First-principles data

| compound | system | theory | remark | out-of-plane electric field in the film (negative when opposite to the polarization) [MV/cm] |
|---|---|---|---|---|
| wurtzite-structured Al0.67Sc0.33N(0001) thin film with tungsten-terminated WN(0001) top and bottom electrodes shorted together | single-domain ordered alloy film of 8 cation planes, less abundant cation in zigzag chains, atomically sharp contacts to NiAs-type WN strained to the film | r2SCAN+rVV10 | not checked against measurements | 5.4 |
| ferroelectric o-phase (Pca21) Hf0.5Zr0.5O2 (111) layer between two grounded Ru (0001) contacts | cation-ordered monodomain film of 6 cation layers, hcp Ru strained to the film lattice, sharp interfaces, P relative to cubic fluorite, top interface with 1/2 excess O per terminal cation, P toward the bottom electrode | PBEsol on r2SCAN+rVV10 geometries | not checked against measurements | -1.5 |
| a shorted capacitor of wurtzite GaN (0001) between Nb-ended NbN(111) electrodes | 8 cation planes thick, rock-salt NbN strained to fit the film, single domain | PBEsol on r2SCAN+rVV10 geometries | not checked against measurements; an interface reacted; a band edge is near the Fermi level in r2SCAN+rVV10, so carriers may spill into the film | -3.0 |
| ferroelectric o-phase (Pca21) Hf0.5Zr0.5O2 (001) layer between two grounded W (110) contacts | 8 cation layers, chemically ordered alloy, +2% biaxial epitaxial strain, body-centered cubic W strained into lattice match with the film, sharp-interface monodomain model, P relative to Fm-3m fluorite | LDA on r2SCAN+rVV10 geometries | not checked against measurements | 1.7 |
| ferroelectric o-phase (Pca21) Hf0.5Zr0.5O2 (001) layer between two grounded Mo (110) contacts | 8 cation planes thick, ordered alloy, bcc Mo strained to fit the film, abrupt single-domain model, polarization counted from cubic fluorite, with 1/2 O removed for each outermost cation at its top interface, polarized toward the top interface | LDA on r2SCAN+rVV10 geometries | not checked against measurements | -3.1 |
| a shorted capacitor of tetragonal (P4mm) PbTiO3 (001) between Rh-ended RhAl(001) electrodes | 17 cation planes thick, ending in TiO2, CsCl-type RhAl strained to fit the film, abrupt single-domain model | LDA on r2SCAN+rVV10 geometries | not checked against measurements; the electrode is strained by up to 7.8%; carriers spilled into the film in r2SCAN+rVV10, so barriers and fields reflect a pinned band edge, not the interface | -2.8 |
| ferroelectric o-phase (Pca21) Hf0.5Zr0.5O2 (001) layer between two grounded Au (111) contacts | film thickness 8 cation planes, chemically ordered alloy, face-centered cubic gold strained in-plane to match the film, atomically sharp interfaces, single-domain state, P measured from cubic fluorite | PBEsol on r2SCAN+rVV10 geometries | not checked against measurements; an electrode reconstructed | -0.3 |
| short-circuited TiC(001)/BaTiO3(001)/TiC(001) heterostructure with BaTiO3 in the tetragonal P4mm phase | 17 cation planes thick, ending in BaO, rock-salt TiC strained to fit the film, abrupt single-domain model | TASK on r2SCAN+rVV10 geometries | not checked against measurements; the electrode is strained by up to 8.2%; carriers spilled into the film in r2SCAN+rVV10, so barriers and fields reflect a pinned band edge, not the interface | 1.0 |
| ferroelectric orthorhombic (Pca2_1) Hf0.5Zr0.5O2(111) sandwiched between short-circuited Pt(111) electrodes | film thickness 6 cation planes, chemically ordered alloy, face-centered cubic platinum strained in-plane to match the film, atomically sharp interfaces, single-domain state, P measured from cubic fluorite | LDA on r2SCAN+rVV10 geometries | not checked against measurements; an electrode reconstructed | 0.0 |
| short-circuited metal-insulator-metal stack (metal: Pd(111), insulator: wurtzite GaN(0001)) | 8 cation layers, fcc palladium pseudomorphic to the film, single ferroelectric domain, abrupt junctions | PBEsol in Quantum ESPRESSO on r2SCAN+rVV10 geometries | not checked against measurements | -1.3 |
| Pca2_1 HfO2(001) ferroelectric capacitor with RhAl(110) top and bottom electrodes in short circuit | 8-cation-layer monodomain film, abrupt interfaces, CsCl-type RhAl electrodes strained to match, cubic fluorite as the polarization reference | TASK on r2SCAN+rVV10 geometries | not checked against measurements | 2.5 |
| ferroelectric t-BaTiO3(001) (P4mm) between (001)-oriented vanadium plates with no voltage across them | 16 cation planes thick, ending in TiO2 below and BaO above, bcc V strained to fit the film, abrupt single-domain model, polarized away from the top interface, reached by spontaneous reversal from the opposite polarity | r2SCAN+rVV10 | not checked against measurements; the electrode is strained by up to 5.9%; carriers spilled into the film in r2SCAN+rVV10, so barriers and fields reflect a pinned band edge, not the interface | 1.3 |
| short-circuited TiN(111)/wz-AlN(0001)/TiN(111) heterostructure with each electrode terminated by its Ti plane | t_FE = 12 cation layers, TiN (rock salt) strained to the FE, abrupt interfaces, single domain | RPBE on r2SCAN+rVV10 geometries | not checked against measurements; sensitive to spin | 1.2 |
| a shorted capacitor of wurtzite AlN (0001) between O-ended IrO2(101) electrodes | 8 cation planes thick, rutile IrO2 strained to fit the film, single domain | PBEsol on r2SCAN+rVV10 geometries | not checked against measurements; an electrode reconstructed; an interface reacted | -1.9 |
| a shorted capacitor of wurtzite Al0.67Sc0.33N (0001) between Pt(111) electrodes | 8 cation planes thick, ordered alloy with zigzag chains of the rarer cation, fcc Pt strained to fit the film, abrupt single-domain model | LDA on r2SCAN+rVV10 geometries | not checked against measurements | 1.8 |
| short-circuited TiN(111)/wz-Al0.67Sc0.33N(0001)/TiN(111) heterostructure with each electrode terminated by its Ti plane | 8 cation planes thick, ordered alloy with zigzag chains of the rarer cation, rock-salt TiN strained to fit the film, single domain, with 1/3 N added for each outermost cation at its top interface, polarized toward the top interface | TASK on r2SCAN+rVV10 geometries | not checked against measurements; the electrode is strained by up to 5.6% | 6.2 |
| ferroelectric o-phase (Pca21) ZrO2 (001) layer between two grounded Pt (111) contacts | single-domain film of 8 cation layers, sharp interfaces, fcc Pt electrodes strained to the film lattice, P relative to cubic fluorite | self-consistent HSE06 on r2SCAN+rVV10 geometries | not checked against measurements; the electrode is strained by up to 5.3%; an electrode reconstructed; a hybrid is unreliable in the metal | 0.4 |
| a shorted capacitor of wurtzite Ga0.67Sc0.33N (0001) between N-ended WN(0001) electrodes | 8 cation planes thick, ordered alloy with zigzag chains of the rarer cation, NiAs-type WN strained to fit the film, abrupt single-domain model | RPBE on r2SCAN+rVV10 geometries | not checked against measurements; an electrode reconstructed | -2.5 |
| a shorted capacitor of wurtzite AlN (0001) between IrAl(110) electrodes | 8 cation planes thick, CsCl-type IrAl strained to fit the film, abrupt single-domain model | LDA on r2SCAN+rVV10 geometries | not checked against measurements; the electrode is strained by up to 5.8%; sensitive to the k-mesh | -0.1 |
| ferroelectric t-BaTiO3(001) (P4mm) between (001)-oriented silver plates with no voltage across them | 17 cation planes thick, ending in BaO, fcc Ag strained to fit the film, abrupt single-domain model | PBEsol on r2SCAN+rVV10 geometries | not checked against measurements; sensitive to the k-mesh | -2.2 |
| ferroelectric t-BaTiO3(001) (P4mm) between (001)-oriented chromium plates with no voltage across them | 17 cation layers, TiO2-terminated, bcc Cr strained to match the film, abrupt interfaces, single domain | LDA on r2SCAN+rVV10 geometries | not checked against measurements; sensitive to spin; carriers spilled into the film in r2SCAN+rVV10, so barriers and fields reflect a pinned band edge, not the interface | -1.8 |
| (001)-oriented tetragonal BaTiO3 film (P4mm) sandwiched between shorted oxygen-terminated RuO2(110) electrodes | 11 cation planes thick, ending in TiO2, rutile RuO2 strained to fit the film, abrupt single-domain model | TASK on r2SCAN+rVV10 geometries | not checked against measurements; sensitive to spin | 0.0 |
| ferroelectric t-PbTiO3(001) (P4mm) between (001)-oriented iridium plates with no voltage across them | 17 cation planes thick, ending in TiO2, fcc Ir strained to fit the film, abrupt single-domain model | TASK on r2SCAN+rVV10 geometries | not checked against measurements; carriers spilled into the film in r2SCAN+rVV10, so barriers and fields reflect a pinned band edge, not the interface | -3.3 |
| short-circuited TaN(111)/wz-Ga0.67Sc0.33N(0001)/TaN(111) heterostructure with each electrode terminated by its N plane | 8 cation layers, ordered alloy whose minority cations form zigzag chains, rocksalt TaN pseudomorphic to the film, single ferroelectric domain, abrupt junctions | PBEsol on r2SCAN+rVV10 geometries | not checked against measurements; the electrode is strained by up to 6.5%; an electrode reconstructed | -1.8 |